Computed values

We ran r²SCAN on Ta₁₉O₂₀ (space group Cmmm) and found that its magnetic moment per atom is 0.0 μB/atom.

When MgNiO₂ (space group P4/m) is calculated with HSE, the magnetic moment per atom is 0.0 μB/atom.

When BaAg₂SiS₄ (space group I4̄2m) is calculated with r²SCAN, the magnetic moment per atom is 0.0 μB/atom.

We ran r²SCAN on monoclinic ThC₂ and found that its magnetic moment per atom is 0.0 μB/atom.

We ran r²SCAN on Zn₂₃PdO₂₄ (space group C2/m) and found that its magnetic moment per atom is 0.0 μB/atom.

When chalcopyrite-type CuPN₂ is calculated with r²SCAN+rVV10, the magnetic moment per atom is 0.0 μB/atom.

When NaLa2Lu3 (space group P-6m2) is calculated with r²SCAN (remark: the magnetic order is undecided), the magnetic moment per atom is 0.1 μB/atom.

We ran r²SCAN on LaNiSn (space group Pnma) and found that its magnetic moment per atom is 0.0 μB/atom.

When YSiO (space group Cmcm) is calculated with GGA-PBEsol, the magnetic moment per atom is 0.0 μB/atom.

We ran r²SCAN on TaSbO4F2 (space group P-3m1) and found that its magnetic moment per atom is 0.0 μB/atom.

When cubic Na₃Sb (space group Fm3̄m) is calculated with r²SCAN+rVV10, the magnetic moment per atom is 0.0 μB/atom.

We ran r²SCAN on Mg₃Pd₁₃Si₂ (space group P4/mmm) and found that its magnetic moment per atom is 0.0 μB/atom.

When Pd₄Se (space group P4̄2₁c) is calculated with r²SCAN, the magnetic moment per atom is 0.0 μB/atom.

We ran r²SCAN+rVV10 on Mg₂GeTe₄ (space group Fd3̄m) and found that its magnetic moment per atom is 0.0 μB/atom.

When LiAgIn₂Se₄ (space group P2/m) is calculated with r²SCAN+rVV10, the magnetic moment per atom is 0.0 μB/atom.

When IrSn2Si (space group P21/c) is calculated with r²SCAN, the magnetic moment per atom is 0.0 μB/atom.

When SrLaMnAlO₆ (space group P4/nmm) is calculated with r²SCAN+rVV10, the magnetic moment per atom is 0.0 μB/atom.

When RbKNa₂Bi₂Si₂O₇(CO₃)₂ (space group P1) is calculated with r²SCAN+rVV10, the magnetic moment per atom is 0.0 μB/atom.

We ran r²SCAN+rVV10 on TeO2 (space group P42/mbc) and found that its magnetic moment per atom is 0.0 μB/atom.

We ran HSE on Sr₅V₃O₁₃ (space group P6₃/m) and found that its magnetic moment per atom is 0.0 μB/atom.

We ran r²SCAN on ordered Mg₀.₅Hg₀.₅As₂ (space group C2) and found that its magnetic moment per atom is 0.0 μB/atom.

When Sr16Ta7MoO24N7F (space group Pm) is calculated with r²SCAN, the magnetic moment per atom is 0.0 μB/atom.

When Ac₉Sb₄As₂N₃ (space group Pnma) is calculated with r²SCAN+rVV10, the magnetic moment per atom is 0.0 μB/atom.

When RbF·H₂O (space group Pmma) is calculated with r²SCAN, the magnetic moment per atom is 0.0 μB/atom.